First-principles data

PBEsol gives YAlF6 in Fm-3m a lowest optical phonon at the zone centre (negative if imaginary) of 23.24 cm⁻¹, a mean electronic relative permittivity of 1.969, a long-wavelength refractive index (mean over directions) of 1.403 and a birefringence (extraordinary less ordinary index) of 0.000.

r2SCAN gives CsRbPdF4 in Pmmm a lowest optical phonon at the zone centre (negative if imaginary) of 59.91 cm⁻¹.